wurtzite InSb in P6<sub>3</sub>mc, no. 186, (11-20) slab by r2SCAN+rVV10 => γ<sub>surf</sub> 0.49 J m-2
orthorhombic Cu<sub>2</sub>La<sub>2</sub>O<sub>5</sub> in Cmcm, no. 63 by r2SCAN+U+rVV10 => magnetic moment 0.00 μ_B/atom
trigonal H<sub>2</sub>Mg<sub>3</sub>Mo<sub>2</sub>N<sub>8</sub>W<sub>2</sub> in P-3m1, no. 164 by r2SCAN+rVV10 => ρ 7.98 g/cm³, energy relative to competing phases 2 meV/atom, cohesive energy per atom 5.51 eV atom⁻¹
tetragonal InLiMg<sub>14</sub>S<sub>15</sub>Se in P4mm, no. 99 by HSE06 hybrid DFT => calculated band-gap energy (incl. SOC) 2.71 eV, ρ 2.97 g/cm³, energy relative to competing phases 30 meV/atom
TiP-type AsHf by r2SCAN meta-GGA => ρ 10.65 g/cm³, cohesive energy per atom 5.77 eV atom⁻¹, N(E<sub>F</sub>) 0.29 per eV per atom
triclinic AlO<sub>3</sub>Rb<sub>3</sub> in P-1, no. 2, (111) slab by r2SCAN meta-GGA => γ<sub>surf</sub> 0.38 J m-2
hexagonal C<sub>3</sub>Ga<sub>2</sub>W<sub>4</sub> in P6<sub>3</sub>/mmc, no. 194 by r2SCAN meta-GGA => ΔE<sub>f</sub> 0.04 eV atom⁻¹
BaMg2PtCu in P4/nmm by r2SCAN meta-GGA => volume 22.4 A^3/atom
hexagonal Pt<sub>3</sub>Y<sub>5</sub> in P6<sub>3</sub>/mcm, no. 193 by r2SCAN meta-GGA => ΔE<sub>f</sub> -1.05 eV atom⁻¹
tetragonal CaGd<sub>2</sub>HfKO<sub>8</sub>Sc in P-42<sub>1</sub>m, no. 113 by r2SCAN meta-GGA => volume 14.4 A^3/atom
trigonal Al<sub>2</sub>Mg<sub>2</sub>S<sub>3</sub>Te<sub>2</sub> in P-3m1, no. 164 by r2SCAN+rVV10 => shear elastic modulus 22 GPa, elastic modulus 54 GPa
monoclinic N<sub>6</sub>SrZr<sub>4</sub> in P2/m, no. 10 by r2SCAN meta-GGA => magnetic moment 0.00 μ_B/atom
γ-Y2Si2O7 in P21/c by r2SCAN meta-GGA => shear elastic modulus 66 GPa, elastic modulus 172 GPa [experimental value: shear modulus 61 GPa (γ, ceramic), Young's modulus 155 GPa (γ, ceramic)]
TeO2 in P2 by GGA-PBEsol => ρ 5.50 g/cm³, energy relative to competing phases 29 meV/atom [experimental value: TeO2 (α (paratellurite), P41212): density 6 g/cm³ (single crystal)]
orthorhombic Al<sub>8</sub>TaTi<sub>3</sub> in Imm2, no. 44 by r2SCAN meta-GGA => ρ 4.75 g/cm³, energy relative to competing phases 19 meV/atom, cohesive energy per atom 4.65 eV atom⁻¹, N(E<sub>F</sub>) 0.41 per eV per atom
tetragonal Ag<sub>5</sub>Fe<sub>4</sub>Ga<sub>3</sub>Se<sub>12</sub> in I-4, no. 82 by r2SCAN meta-GGA => magnetic moment 0.00 μ_B/atom